[r2SCAN+rVV10] orthorhombic Zn3Rb2Se4 (Ibam): per-atom electron population of the occupied Rb(4p) states = 6.0, centroid of the occupied Rb 4p PDOS (E_VBM = 0) = -10.64 eV, per-atom electron population of the occupied Zn(3d) states = 10, centroid of the occupied Zn 3d PDOS (E_VBM = 0) = -6.15 eV, per-atom electron population of the occupied Se(4p) states = 5.2, centroid of the occupied Se 4p PDOS (E_VBM = 0) = -1.79 eV
[r2SCAN meta-GGA] tetragonal AlAg4Mg3 (I4/mmm): per-atom electron population of the occupied Ag(4d) states = 9.8, E_F-referenced center of mass of the occupied Ag 4d partial DOS = -5.62 eV, per-atom electron population of the occupied Al(3p) states = 3.2, E_F-referenced center of mass of the occupied Al 3p partial DOS = -3.21 eV